DFT results

[PBE0@PBE] MgPbZnS3 [Imm2], at 4 GPa: computed bandgap energy = 1.75 eV